DFT results

Calculations on Ta10AlZn intermetallic (C2/m) with PET-OMat-S (machine-learned potential) yield a transverse speed of sound in a polycrystal of 1.848 km/s and an elastic Debye temperature of 237.8 K.

With LDA, we obtain for a slab cut parallel to the (10-10) plane of YAgSn intermetallic (slab thickness of about 8 Å) a work function of 4.78 eV.

Calculations on Se substituting for S in 1T-NbS2 (P-3m1) (1 in 18) with HSE06+D3(BJ) (remark: doubtful: the cells may differ in a second way, such as a distortion that only some of them made, so their differences needn't come from the stated change) yield a density of states within about 0.4 eV of the Fermi level of 0.299 states/eV per atom.

With r²SCAN+SOC, we obtain for a Cd substitutional on Ga (3-fold site) in Ga2B5N6As (Cm) (on 1 of 6 sublattice sites) (remark: doubtful: it includes the strain energy of another functional's geometry) a substitution energy of 2.59 eV.